{"formula": "bare β-Ga2O3(010)", "case": "etch step *GaF + HF(g) → *GaF-F + H (on 1 O), where F is shared with Ga (HF splitting its H-F bond; once the site has reacted with 1 HF), 1.37 nm² cell", "xc": "r2SCAN+rVV10", "remark": "not checked against measurements; a barrierless path may exist; a higher saddle may lie on the way; a lower path may exist; a surface atom is also pulled from its site; the molecule first splits at other atoms; the saddle covers only a later part of the step; the surface is metastable, as it has a lower form", "kinetic barrier from the starting point of the reaction pathway [eV]": 0.62, "transition-state energy minus the sum of the isolated reactant energies [eV]": -1.04}
{"formula": "interstitial N at the coincidence interface of Si-terminated NiSi2(111) with N-terminated TiN(111)", "case": "one solute atom per 0.88 nm², matched at 7:12 surface cells, rotated by 10.9°, TiN strained by -2.8% and -2.8%", "xc": "r²SCAN", "remark": "this method missed its lab check; an idealized interface, with no sites tried inside the TiN; the fracture surfaces are metastable; the conductor would break within itself first", "solute-induced change in the work of separation per solute atom in the Rice-Wang model, solute on the NiSi2 side after fracture (negative = embrittling) [eV]": -0.55, "change in interfacial work of separation ΔW_sep per area, solute on the NiSi2 side after fracture [J m⁻²]": -0.10}
{"formula": "Si", "case": "native Si interstitial (Si_{i}), spin magnetic moments of 1 and 0 μB in charge states +1 and 0, respectively, metastable in charge state +1", "xc": "HISS", "remark": "one charge is never the lowest (negative U); one vibration describes it poorly; from an extrapolated curve; such barriers missed their lab check, and real ones can be far lower", "electron capture barrier E_b (classical, CCD, initial charge state q = +1) [eV]": 0.35, "hole capture barrier E_b (classical, CCD, initial charge state q = 0) [eV]": 0.07}
{"formula": "single Ir impurity in carbon-doped silicon oxide (SiCOH) with 25% CH2 bridging", "case": "q = +2, midgap Fermi level, mean over the most stable site in each supercell", "xc": "PBEsol on r2SCAN geometries", "remark": "not checked against measurements; the glass is a bond-switching model; an electronic state is unsure", "solution energy relative to bulk Ir [eV]": 7.88, "dissolution energy with respect to a free Ir atom [eV]": -0.50}
{"formula": "ZrSiO4", "sg": "I41/amd", "case": "Y–Y defect pair (Y_{Zr}–Y_{Zr}), charge -1, spin 1/2, about Cs symmetry, nucleus: Y with 8 O at 2.22 to 2.47 Å, part of the defect, 2.47 Å from the atom with the most spin", "xc": "HSE", "net unpaired spin inside the atomic Voronoi polyhedron [electrons]": -0.005, "l = 0 projected spin population in the atom's PAW sphere [electrons]": -0.001, "local p-channel spin population (PAW-sphere projection) [electrons]": -0.003, "d-projected spin magnetization within the atom's PAW sphere [electrons]": -0.006}
{"formula": "cubic Sc2O3", "sg": "Ia-3", "case": "Zr on Sc's site next to a vacancy of O, charge +1, on the Sc site with 6 O at 2.08 to 2.16 Å, atom: Sc with 5 O at 2.06 to 2.14 Å, 2.1 Å from the defect", "xc": "r²SCAN", "ground-state Bader charge of Sc [e]": 1.94, "Sc Bader charge variation ΔQ with respect to the perfect lattice [e]": -0.13}
{"formula": "uncovered (001) face of WO3 in the monoclinic phase", "case": "recoil ejection of WO from the surface, single 13.67 eV recoil event, entire WO fragment knocked perpendicularly away from the surface, initially held by 5 W–O bonds with its W atom 1.65 Å lower than the highest atom, lateral cell area 1.08 nm², 0 K", "xc": "r2SCAN molecular dynamics", "remark": "may be off, as the trajectory didn't conserve energy well", "increase in potential energy at t = 15.33 fs [eV]": 1.67, "increase in potential energy at t = 31.24 fs [eV]": 4.01, "increase in potential energy at t = 52.18 fs [eV]": 5.06, "increase in potential energy at t = 80.25 fs [eV]": 7.36, "increase in potential energy at t = 107.25 fs [eV]": 7.57, "increase in potential energy at t = 137.25 fs [eV]": 8.77}
{"formula": "WCl6 adsorbed at the bare (-111) face of monoclinic HfO2", "case": "intact molecule, surface coverage 0.76 nm^-2", "xc": "r2SCAN+rVV10", "remark": "at best metastable, as a reacted form is lower in r2SCAN+rVV10; a bond of the surface opens", "deformation energy of the surface [eV]": 2.63, "deformation energy of the adsorbate [eV]": 3.48, "adsorbate-surface interaction energy relative to the deformed fragments [eV]": -7.82, "change in nonlocal dispersion energy on adsorption [eV]": -0.73}
{"formula": "OsAl", "sg": "Pm-3m", "case": "Si on Os's site, rich limits set by the pure elements or spontaneous vacancies, ignoring other compounds", "xc": "PBEsol on r2SCAN geometries", "remark": "not checked against measurements", "solution energy of Si under Os-rich conditions, relative to bulk Si [eV]": 0.52, "solution energy of Si under Al-rich conditions, relative to bulk Si [eV]": -0.19}
{"formula": "Ta2N", "sg": "P-3m1", "case": "free-standing 0.71 nm thick (10-10) film, 8 atomic layers, both faces Ta-terminated and cut 0.89 Å above the next Ta layer, 300 K, current along [1-210]", "xc": "r²SCAN", "remark": "not checked against measurements; magnetic here, unlike the bulk, perhaps spuriously; functionals differ widely on its moments", "width-normalized ballistic conductance [G₀/nm]": 6.26, "ballistic conductance per unit cross-sectional area [×10¹⁵ S/m²]": 0.683, "ballistic conductance per unit area relative to bulk": 0.972, "σ/σ_bulk (same constant τ)": 0.534, "majority-spin ballistic conductance fraction G_maj/(G_maj + G_min) [%]": 37}
{"formula": "α-cristobalite SiO2 (101) with silanol number α_OH = 4.9 nm⁻² (single silanols)", "case": "V atom (in Cl2HOV; bonded to O and 2 Cl, and to O of the surface) of the adsorbed product of the step O-VCl3* + H2O → O-VCl2(OH)* + HCl (earlier: VCl4 binds at O-H and loses Cl as HCl), adsorption density 0.61 nm⁻²", "xc": "PBEsol ΔSCF on r2SCAN+rVV10 geometries", "remark": "not checked against measurements; the product may have lower forms; less sure, as electrons probably drifted into a level that the hole pulls down; about the mean of a spin-split line; less sure for a transition metal in a compound", "V 2p3/2 core-level binding energy shift ΔE_B referenced to V coordinated by O and 3 Cl in the free VOCl3 molecule [eV]": -1.91}
{"formula": "aluminum nitride AlN", "sg": "P63mc", "case": "H replacing N at a mixed edge–screw threading dislocation with an a+c Burgers vector, 1/3⟨11-23⟩ dislocation on (1-100), line parallel to [0001], energetically preferred core among those found, defect–defect distance along the line 10.0 Å", "xc": "r²SCAN", "remark": "not checked against measurements", "Fermi level above the bulk VBM at which the defect at the core changes between charge states +2 and 0 [eV]": 2.48, "Fermi level above the bulk VBM at which the defect at the core changes between charge states 0 and -2 [eV]": 3.09, "+2/0 charge-state transition energy in the bulk crystal, away from the dislocation, referenced to the bulk valence band edge [eV]": 2.60, "0/-1 charge-state transition energy in the bulk crystal, away from the dislocation, referenced to the bulk valence band edge [eV]": 4.14, "-1/-2 charge-state transition energy in the bulk crystal, away from the dislocation, referenced to the bulk valence band edge [eV]": 4.74}
{"formula": "IrSi", "sg": "Pnma", "case": "Fe migration by the vacancy mechanism, on Ir's site, paired with a vacancy of Ir, axes b < a < c", "xc": "RPBE on r2SCAN geometries", "remark": "not checked against measurements; an upper bound; activation energies built on it missed their lab check", "diffusion barrier along [010] [eV]": 2.58, "in-plane (100) migration barrier, upper bound [eV]": 2.75, "E_m (3D), upper bound [eV]": 2.88, "peak energy of the highest impurity–vacancy exchange step, measured from the most strongly bound impurity–vacancy pair [eV]": 2.36}
{"formula": "Y2Si2O7 glass", "case": "one He atom, at one cell's bottleneck, in a ring of 2 Y, 2 Si and 4 O atoms, centred 1.42 Å from the nearest atom of the undisturbed glass, closest contact He to O 2.04 Å", "xc": "transition-state theory on r2SCAN+rVV10", "remark": "not checked against measurements; a learned potential made the glass; bonds of the glass change; uncertain by an order of magnitude or more; a real film may be far more permeable", "log₁₀ gas permeability in mol·m/(m²·s·Pa), that cell, dilute limit, 25 °C": -37.3, "log₁₀ gas permeability in mol·m/(m²·s·Pa), that cell, dilute limit, 200 °C": -28.5, "log₁₀ gas permeability in mol·m/(m²·s·Pa), that cell, dilute limit, 400 °C": -24.0, "log₁₀ gas permeability in mol·m/(m²·s·Pa), that cell, dilute limit, 900 °C": -19.5}
{"formula": "vacant Ga site with added H near the interface between amorphous HfO2 and the amorphous InGaZnO4 beneath it", "case": "1.0 angstroms inside the InGaZnO4 (amorphous) from interface 1", "xc": "HSE", "remark": "one site in one model; a metastable level; the glass itself may hold the carrier; includes a wider rearrangement of the stack; an unsure charge correction; this method missed its lab check", "+3/+2 trap level above the valence band edge of amorphous InGaZnO4 [eV]": 1.81}
{"formula": "B solute at the Σ5(001) twist GB in bcc W", "case": "interstitial occupancy, solute areal density of 1.99×10¹⁴ cm⁻²", "xc": "r2SCAN + Landauer transport", "remark": "this method missed its lab check on pure metals' clean boundaries; may not be converged", "additional specific resistance due to the solute [fΩ m²]": -0.010, "specific resistance [fΩ m²]": 2.00, "mean electron reflection probability [%]": 63.9, "Landauer conductance divided by cross-sectional area [×10¹⁵ S/m²]": 0.3189}